formula & symmetry & system & method & result \\
\hline
BaSrSn2N4 & P2221 & 2 + 2 superlattice & HSE & computed band gap 2.43 eV \\
orthorhombic ZrSnGe2O8 & Cmmm & (1,1) superlattice & r²SCAN & volume 10.9 Å³/atom \\